First-principles data

crystal, space group, system, functional, remark, result
zircon-type HfSiO4, -, "V_{Hf} defect, lowest-energy configuration for each charge state", DD-r2SCAN, a doubtful state; not checked against measurements, "(-2/-4) charge transition level above the VBM 2.81 eV; d(ET − EV)/dp, -2/-4 level 20 meV/GPa; d(EC − ET)/dp, -2/-4 level 5 meV/GPa"
2H-MoS2, P63/mmc, Mn on Mo's site, DD-RSH-CAM, less sure for a partly filled d or f shell; a charge may not be stable; this method missed its lab check, (+1/0) charge transition level above the VBM 0.18 eV; (+1/0) charge transition level below the CBM 1.29 eV; (0/-1) charge transition level above the VBM 0.25 eV; (0/-1) charge transition level below the CBM 1.21 eV
HfO2, Pca21, "nearest-neighbor Al_{Hf}–F_{O} pair, lowest-energy configuration for each charge state", HSE06, its two charges lie on unlike sites or axes; not checked against measurements, "(0/-2) charge transition level above the VBM 5.58 eV; d(ET − EV)/dp, 0/-2 level -3 meV/GPa; d(EC − ET)/dp, 0/-2 level 12 meV/GPa"
Be atom occupying the B lattice site of a freestanding h-BN single layer, -, -, r2SCAN+rVV10, depends on the cell's size; such values missed their lab check, (+1/0) charge transition level above the VBM -0.45 eV; (+1/0) charge transition level relative to the vacuum level -6.49 eV